Relaxed structures from a DFT study of Cu on Ga's site at the Ga core of the perfect 60° dislocation in GaAs (F-43m)

They can include metastable forms and reference structures, such as a clean host or a free molecule. Learned potentials proposed many of the starting structures, and made any amorphous part.

The defect in the dipole's cell (As288CuGa287, charge -2), relaxed in r2SCAN:
576
Lattice="18.9511 -19.7375 -0.8986 22.6495 19.7375 0.508 0 0 16.0337" pbc="T T T"
As 24.976 -0.352 -0.229
As 23.029 -3.697 0.008
Ga 18.342 -2.878 -0.004
Ga 25.319 -2.778 0.004
Ga 23.181 -6.153 0.139
As 16.104 -3.753 0.085
As 20.642 -16.857 0.21
Ga 23.022 -16.021 0.207
As 23.189 -13.555 0.236
As 25.609 -10.268 0.229
Ga 20.925 -9.448 0.222
As 20.876 -6.991 0.162
As 27.961 -6.909 0.203
Ga 16.268 -6.193 0.223
As 30.325 -3.42 0.189
Ga 16.11 -16.04 0.269
As 16.27 -13.584 0.328
Ga 25.555 -12.757 0.251
Ga 18.573 -12.741 0.266
As 18.621 -10.286 0.267
Ga 27.956 -9.423 0.268
Ga 30.301 -5.962 0.269
Ga 14.065 -9.481 0.388
As 14.012 -7.058 0.391
Ga 11.647 -3.018 0.416
As 11.14 -0.642 0.384
As 11.782 -10.291 0.513
Ga 32.847 -2.737 0.49
Ga 9.474 -6.368 0.622
As 7.161 -7.047 0.727
As 9.472 -3.985 0.745
As 40.423 -0.434 0.663
As 33.484 -0.314 0.729
Ga 35.887 0.437 0.689
As 36.451 2.863 0.84
Ga 5.169 -2.854 0.877
Ga 1.192 0.444 1.048
Ga 32.107 3.961 1.017
Ga 34.434 7.038 0.964
As 5.708 -0.437 1.074
Ga 8.136 0.333 1.067
As 8.823 2.746 1.138
As 32.124 6.354 1.064
As 29.881 3.1 1.157
As 11.318 6.005 1.25
Ga 27.553 7.08 1.241
Ga 29.811 10.281 1.167
Ga 11.362 3.454 1.265
Ga 25.481 3.727 1.333
Ga 13.657 6.925 1.326
As 13.66 9.445 1.275
As 27.519 9.502 1.263
Ga 16.006 10.273 1.348
Ga 25.331 13.591 1.342
As 18.412 6.149 1.407
As 25.31 6.184 1.35
Ga 20.722 6.975 1.399
As 20.672 9.441 1.376
Ga 22.976 10.281 1.351
As 23.027 12.74 1.381
As 16.064 12.761 1.353
Ga 18.424 13.557 1.396
As 25.502 16.044 1.421
As 14.448 -0.542 1.544
As 16.259 2.834 1.462
As 23.232 2.852 1.495
Ga 18.568 3.68 1.488
As 18.619 16.022 1.457
Ga 20.991 16.865 1.466
As 21.378 -0.432 1.748
As 28.269 -0.363 1.702
Ga 16.682 0.384 1.667
Ga 23.659 0.392 1.661
As 19.525 -3.713 2.023
As 26.621 -3.635 2.042
Ga 21.803 -2.872 1.974
Ga 14.936 -2.929 2.071
Ga 28.963 -2.691 2.143
Ga 30.23 0.882 2.1
Ga 19.53 -16.021 2.223
Ga 22.038 -12.729 2.24
As 22.094 -10.264 2.228
Ga 24.425 -9.44 2.222
As 17.422 -7.012 2.228
As 24.394 -6.968 2.156
Ga 19.701 -6.166 2.157
Ga 26.719 -6.103 2.179
As 17.195 -16.882 2.26
As 19.707 -13.562 2.263
Ga 15.175 -12.73 2.347
As 29.12 -10.312 2.291
Ga 17.482 -9.458 2.276
As 31.477 -6.883 2.304
As 15.198 -10.295 2.377
Ga 12.87 -6.265 2.413
As 12.752 -3.852 2.399
Ga 10.634 -9.523 2.54
Ga 33.853 -6.116 2.453
As 34.01 -3.632 2.5
As 10.613 -7.123 2.599
Ga 36.442 -2.862 2.567
As 36.962 -0.43 2.681
Ga 39.341 0.42 2.676
Ga 6.073 -6.206 2.756
Ga 8.461 -3.093 2.792
Ga 32.542 0.728 2.781
As 6.158 -3.773 2.856
Ga 35.45 3.786 2.864
As 35.536 6.211 2.946
As 2.268 -0.411 3.046
As 33.166 3.083 2.983
As 9.049 -0.726 3.095
Ga 4.646 0.44 3.076
As 5.203 2.867 3.107
Ga 7.653 3.624 3.137
Ga 30.984 7.11 3.09
As 30.961 9.515 3.148
Ga 28.747 3.9 3.162
As 7.761 6.116 3.16
As 28.707 6.312 3.231
Ga 10.142 6.897 3.232
As 12.672 2.707 3.308
As 24.112 9.457 3.35
Ga 12.491 10.328 3.256
Ga 26.391 10.308 3.282
As 26.424 12.746 3.331
Ga 13.149 0.235 3.427
As 26.589 2.896 3.388
Ga 14.997 3.634 3.423
As 14.883 6.121 3.354
As 21.888 6.153 3.41
Ga 17.214 6.963 3.397
Ga 24.168 7.003 3.354
As 17.183 9.442 3.361
Ga 19.513 10.261 3.38
As 19.573 12.728 3.398
Ga 21.901 13.565 3.395
Ga 24.43 16.892 3.441
As 19.777 2.857 3.519
Ga 22.061 3.691 3.474
As 22.095 16.025 3.46
As 17.905 -0.444 3.72
Ga 20.171 0.407 3.705
Ga 27.086 0.472 3.659
As 24.842 -0.427 3.758
As 23.026 -3.7 4.013
Ga 18.342 -2.878 4.004
Ga 25.339 -2.856 4
Ga 23.187 -6.16 4.143
As 16.104 -3.753 4.094
As 20.642 -16.857 4.219
Ga 23.022 -16.021 4.215
As 23.189 -13.555 4.244
As 25.61 -10.269 4.236
Ga 20.928 -9.447 4.229
As 20.878 -6.988 4.169
As 27.963 -6.912 4.208
Ga 16.269 -6.193 4.231
As 30.351 -3.442 4.202
Ga 16.114 -16.038 4.278
As 16.273 -13.582 4.337
Ga 25.555 -12.758 4.259
Ga 18.576 -12.739 4.275
As 18.624 -10.283 4.275
Ga 27.957 -9.426 4.276
Ga 30.309 -5.984 4.283
Ga 14.065 -9.481 4.396
As 14.012 -7.058 4.4
Ga 11.646 -3.019 4.424
As 11.14 -0.644 4.392
As 11.782 -10.291 4.522
Ga 32.872 -2.741 4.505
Ga 9.473 -6.37 4.631
As 7.16 -7.05 4.735
As 40.422 -0.433 4.671
As 33.501 -0.316 4.739
Ga 35.902 0.439 4.7
As 9.471 -3.987 4.753
As 36.455 2.866 4.848
Ga 5.168 -2.854 4.886
Ga 32.128 3.963 5.018
Ga 34.436 7.039 4.971
As 5.707 -0.437 5.082
Ga 8.133 0.333 5.075
Ga 1.192 0.444 5.056
As 8.822 2.746 5.146
As 32.124 6.355 5.071
As 29.891 3.114 5.158
Ga 29.81 10.277 5.175
Ga 11.362 3.454 5.273
As 11.317 6.005 5.257
Ga 13.657 6.924 5.334
Ga 27.558 7.071 5.252
As 13.66 9.445 5.281
As 27.519 9.495 5.27
Ga 25.463 3.721 5.394
As 18.411 6.148 5.415
As 25.314 6.176 5.356
Ga 20.721 6.974 5.409
As 20.672 9.439 5.384
Ga 16.006 10.272 5.356
Ga 22.976 10.279 5.36
As 23.027 12.739 5.39
As 16.065 12.76 5.361
Ga 18.425 13.557 5.405
Ga 25.33 13.591 5.351
As 25.501 16.044 5.429
As 16.26 2.833 5.47
As 23.219 2.854 5.506
Ga 18.568 3.68 5.497
As 18.62 16.022 5.464
Ga 20.991 16.866 5.474
As 14.448 -0.543 5.552
Ga 16.682 0.384 5.676
Ga 23.645 0.411 5.722
As 21.377 -0.439 5.754
As 28.274 -0.365 5.774
As 19.527 -3.713 6.031
Ga 21.807 -2.879 5.987
As 26.614 -3.652 6.064
Ga 14.935 -2.929 6.08
Ga 28.963 -2.761 6.129
Ga 30.259 0.901 6.069
Ga 19.531 -16.021 6.232
Ga 22.038 -12.729 6.249
As 22.095 -10.264 6.236
Ga 24.426 -9.444 6.231
As 17.423 -7.012 6.236
As 24.394 -6.971 6.166
Ga 19.703 -6.167 6.165
Ga 26.724 -6.126 6.19
As 17.196 -16.882 6.269
As 19.708 -13.562 6.272
As 29.121 -10.315 6.3
Ga 17.482 -9.458 6.285
As 31.482 -6.893 6.316
Ga 15.175 -12.731 6.356
As 15.198 -10.295 6.385
Ga 12.869 -6.266 6.422
As 12.752 -3.853 6.407
Ga 10.634 -9.524 6.549
Ga 33.857 -6.122 6.462
As 34.02 -3.637 6.513
As 10.612 -7.124 6.608
Ga 36.45 -2.863 6.578
As 36.968 -0.431 6.694
Ga 39.346 0.421 6.686
Ga 6.072 -6.208 6.764
Ga 8.46 -3.094 6.8
Ga 32.562 0.726 6.787
As 6.157 -3.775 6.864
Ga 35.453 3.785 6.873
As 33.164 3.084 6.994
As 35.535 6.21 6.954
As 9.047 -0.727 7.102
As 2.267 -0.411 7.055
Ga 4.645 0.44 7.084
As 5.202 2.867 7.115
Ga 7.653 3.623 7.145
Ga 30.989 7.109 7.101
Ga 28.758 3.895 7.188
As 7.761 6.115 7.169
As 28.711 6.307 7.241
Ga 10.142 6.895 7.241
As 30.961 9.513 7.157
As 12.671 2.706 7.316
Ga 12.493 10.319 7.267
Ga 26.392 10.304 7.29
As 26.424 12.742 7.338
Ga 13.149 0.235 7.434
As 26.594 2.904 7.426
Ga 14.997 3.633 7.431
As 14.883 6.119 7.361
As 21.888 6.151 7.42
Ga 17.214 6.962 7.406
Ga 24.17 6.993 7.368
As 17.183 9.441 7.369
As 24.113 9.449 7.356
Ga 19.513 10.26 7.388
As 19.573 12.728 7.405
Ga 21.9 13.567 7.402
Ga 24.429 16.893 7.449
As 19.776 2.854 7.529
Ga 22.058 3.69 7.501
As 22.096 16.026 7.467
As 17.907 -0.445 7.727
Ga 20.174 0.405 7.72
Ga 27.06 0.486 7.728
As 24.831 -0.433 7.787
As 23.024 -3.704 8.027
Ga 18.343 -2.879 8.014
Ga 25.336 -2.866 8.028
As 16.104 -3.753 8.102
As 20.642 -16.857 8.228
Ga 23.022 -16.022 8.224
As 25.609 -10.271 8.246
Ga 20.928 -9.448 8.239
As 20.878 -6.988 8.179
As 27.962 -6.918 8.222
Ga 16.269 -6.193 8.24
Ga 23.187 -6.165 8.156
As 30.344 -3.441 8.207
Ga 16.114 -16.038 8.287
As 16.272 -13.582 8.346
As 23.189 -13.555 8.253
Ga 25.555 -12.76 8.268
Ga 18.575 -12.739 8.284
As 18.623 -10.284 8.284
Ga 27.958 -9.433 8.286
Ga 30.308 -5.991 8.289
Ga 14.065 -9.482 8.405
As 14.012 -7.059 8.408
Ga 11.646 -3.02 8.432
As 11.139 -0.645 8.398
As 11.782 -10.291 8.531
Ga 32.876 -2.741 8.511
Ga 9.472 -6.371 8.639
As 7.16 -7.051 8.744
As 40.424 -0.434 8.681
Ga 35.903 0.44 8.71
As 9.471 -3.987 8.761
As 33.496 -0.316 8.753
Ga 5.168 -2.854 8.893
As 36.453 2.866 8.858
Ga 32.127 3.961 9.034
Ga 34.436 7.038 8.982
As 5.706 -0.437 9.09
Ga 8.133 0.332 9.083
Ga 1.193 0.445 9.065
As 32.124 6.354 9.083
As 8.822 2.745 9.154
As 29.892 3.111 9.181
Ga 29.81 10.276 9.185
Ga 11.362 3.453 9.281
As 11.317 6.003 9.266
Ga 13.658 6.92 9.342
Ga 27.559 7.067 9.267
As 13.662 9.438 9.29
As 27.519 9.492 9.278
Ga 25.463 3.72 9.446
As 18.411 6.148 9.423
As 25.314 6.174 9.371
Ga 20.721 6.973 9.421
As 20.672 9.439 9.392
Ga 16.007 10.269 9.365
Ga 22.976 10.279 9.366
As 23.027 12.739 9.396
As 16.068 12.757 9.37
Ga 18.427 13.556 9.413
Ga 25.33 13.59 9.358
As 25.501 16.044 9.437
As 16.26 2.833 9.478
As 23.219 2.852 9.525
Ga 18.568 3.679 9.51
As 18.624 16.021 9.474
Ga 20.994 16.865 9.483
As 14.448 -0.543 9.559
Ga 16.682 0.383 9.685
As 21.373 -0.44 9.768
As 28.269 -0.363 9.785
Ga 23.64 0.409 9.765
As 19.526 -3.714 10.04
Ga 21.806 -2.879 10.005
As 26.611 -3.653 10.083
Ga 14.935 -2.929 10.088
Ga 28.96 -2.765 10.14
Ga 30.256 0.897 10.096
Ga 19.53 -16.021 10.241
As 22.094 -10.265 10.246
Ga 24.426 -9.445 10.241
As 17.422 -7.012 10.244
As 24.393 -6.972 10.178
Ga 19.702 -6.168 10.176
Ga 26.723 -6.127 10.203
As 17.194 -16.882 10.279
As 19.707 -13.562 10.28
Ga 22.038 -12.73 10.258
As 29.121 -10.317 10.31
Ga 17.481 -9.458 10.293
As 31.483 -6.898 10.321
Ga 15.174 -12.731 10.365
As 15.197 -10.296 10.393
Ga 12.869 -6.266 10.43
As 12.752 -3.852 10.415
Ga 33.857 -6.123 10.469
As 34.019 -3.638 10.522
Ga 10.634 -9.524 10.558
As 10.612 -7.124 10.616
Ga 36.449 -2.864 10.585
As 36.964 -0.431 10.704
Ga 39.343 0.42 10.694
Ga 6.072 -6.206 10.772
Ga 8.461 -3.093 10.808
Ga 32.56 0.726 10.806
As 6.158 -3.774 10.872
Ga 35.449 3.784 10.885
As 33.161 3.084 11.01
As 35.534 6.209 10.964
As 9.049 -0.726 11.109
As 2.268 -0.412 11.063
Ga 4.646 0.439 11.093
As 5.203 2.866 11.124
Ga 30.985 7.107 11.114
Ga 7.653 3.623 11.153
Ga 28.753 3.889 11.219
As 7.761 6.114 11.178
Ga 10.142 6.894 11.249
As 30.961 9.513 11.166
As 12.672 2.707 11.324
As 28.709 6.304 11.255
Ga 12.494 10.316 11.272
Ga 26.393 10.305 11.298
As 26.424 12.744 11.345
Ga 13.15 0.235 11.442
Ga 14.997 3.633 11.441
As 14.883 6.12 11.371
As 21.888 6.151 11.429
Ga 17.214 6.961 11.415
Ga 24.166 7.004 11.379
As 17.183 9.44 11.378
As 24.111 9.457 11.361
Ga 19.513 10.26 11.397
As 19.574 12.728 11.414
Ga 21.901 13.565 11.41
As 19.776 2.855 11.538
As 26.593 2.894 11.461
Ga 22.061 3.688 11.527
As 22.096 16.024 11.477
Ga 24.43 16.892 11.457
As 17.905 -0.444 11.735
Ga 20.173 0.406 11.738
As 24.831 -0.426 11.813
Ga 27.078 0.465 11.78
As 23.023 -3.702 12.04
Ga 18.342 -2.878 12.024
As 16.103 -3.753 12.109
Ga 25.334 -2.856 12.051
As 20.642 -16.858 12.236
Ga 23.022 -16.022 12.232
Ga 20.927 -9.448 12.248
As 20.876 -6.989 12.188
As 27.961 -6.917 12.233
Ga 16.268 -6.193 12.248
Ga 23.184 -6.161 12.168
As 30.348 -3.457 12.208
Ga 16.11 -16.039 12.296
As 23.189 -13.556 12.261
Ga 25.554 -12.76 12.276
Ga 18.574 -12.74 12.292
As 18.622 -10.284 12.293
As 25.608 -10.271 12.255
Ga 27.956 -9.43 12.295
Ga 30.309 -5.993 12.291
As 16.271 -13.583 12.354
Ga 14.064 -9.482 12.413
As 14.012 -7.058 12.416
Ga 11.646 -3.018 12.441
As 11.14 -0.643 12.407
As 11.782 -10.291 12.539
Ga 32.87 -2.738 12.516
Ga 9.473 -6.369 12.648
As 40.423 -0.435 12.689
Ga 35.892 0.436 12.72
As 7.161 -7.048 12.752
As 9.471 -3.985 12.769
As 33.489 -0.315 12.772
Ga 5.169 -2.854 12.902
As 36.45 2.863 12.868
Ga 34.433 7.038 12.991
As 5.708 -0.437 13.099
Ga 8.136 0.332 13.092
Ga 1.193 0.444 13.073
Ga 32.113 3.958 13.051
As 32.123 6.352 13.093
As 8.823 2.745 13.163
As 29.882 3.112 13.209
Ga 29.811 10.28 13.193
Ga 11.362 3.453 13.29
As 11.318 6.004 13.275
Ga 27.557 7.073 13.281
As 13.66 9.443 13.301
As 27.52 9.497 13.286
As 18.412 6.148 13.432
As 25.309 6.188 13.373
Ga 13.657 6.923 13.352
Ga 20.722 6.975 13.429
As 20.672 9.44 13.4
Ga 16.006 10.27 13.373
Ga 22.976 10.281 13.375
As 23.027 12.74 13.405
As 16.066 12.759 13.379
Ga 18.425 13.557 13.422
Ga 25.331 13.591 13.366
As 25.502 16.044 13.446
As 16.259 2.834 13.487
As 23.234 2.846 13.532
Ga 18.568 3.679 13.519
Ga 25.481 3.739 13.497
As 18.62 16.021 13.484
Ga 20.992 16.864 13.491
As 14.448 -0.542 13.568
Ga 16.682 0.384 13.693
As 21.382 -0.43 13.775
As 28.245 -0.373 13.818
Ga 23.668 0.393 13.83
As 19.526 -3.713 14.048
Ga 21.803 -2.87 14.018
Ga 30.21 0.854 14.046
As 26.608 -3.644 14.098
Ga 14.936 -2.928 14.096
Ga 28.951 -2.721 14.109
Ga 19.53 -16.022 14.248
Ga 24.423 -9.443 14.249
As 24.39 -6.972 14.187
Ga 19.7 -6.166 14.185
Ga 26.715 -6.111 14.21
As 17.194 -16.883 14.286
As 19.707 -13.563 14.289
Ga 22.037 -12.73 14.266
As 22.093 -10.266 14.254
As 29.12 -10.314 14.319
Ga 17.48 -9.459 14.302
As 17.421 -7.013 14.253
As 31.477 -6.886 14.335
Ga 15.172 -12.732 14.373
As 15.196 -10.297 14.402
Ga 12.871 -6.263 14.438
As 12.752 -3.85 14.424
Ga 33.853 -6.118 14.478
As 34.011 -3.635 14.531
Ga 10.637 -9.52 14.566
As 10.614 -7.12 14.624
Ga 36.442 -2.863 14.594
As 36.964 -0.432 14.711
Ga 39.342 0.419 14.702
Ga 6.073 -6.206 14.781
Ga 8.461 -3.093 14.817
Ga 32.499 0.725 14.813
As 6.159 -3.773 14.881
Ga 35.44 3.78 14.893
As 33.155 3.074 15.018
As 35.532 6.206 14.972
As 9.05 -0.726 15.119
As 2.268 -0.412 15.072
Ga 4.647 0.439 15.101
As 5.203 2.867 15.132
Ga 30.985 7.117 15.12
Ga 7.653 3.624 15.162
Ga 28.691 3.895 15.216
As 7.761 6.115 15.186
As 30.965 9.521 15.174
As 12.671 2.707 15.333
As 28.715 6.316 15.265
Ga 10.142 6.897 15.258
Ga 12.491 10.326 15.284
Ga 26.393 10.307 15.306
As 26.599 2.799 15.427
Ga 14.996 3.634 15.448
As 14.883 6.121 15.38
As 21.889 6.153 15.435
Ga 17.215 6.963 15.423
Ga 24.169 7.006 15.384
As 17.183 9.442 15.387
As 24.112 9.459 15.372
Ga 19.514 10.261 15.405
As 19.573 12.729 15.423
As 26.425 12.745 15.354
Ga 21.901 13.565 15.42
Ga 13.149 0.235 15.451
As 19.778 2.856 15.545
Ga 22.064 3.689 15.514
As 22.096 16.025 15.485
Ga 24.43 16.892 15.466
As 17.904 -0.444 15.744
Ga 20.172 0.404 15.737
Cu 27.172 0.487 15.739
